| Compound | Symmetry | System | Theory | Result |
|---|---|---|---|---|
| titanium silicide Ti₈Si | #12 | (3 1 1̄)-oriented surface | DFT-PBEsol | E_vac − EF 3.53 eV |
| Ba2HfO4 | I4/mmm | - | an optimally tuned hybrid (PBE-based, with a spin-orbit correction) | computed difference between the minimum direct gap and the fundamental gap with the optimally tuned hybrid functional 0.14 eV |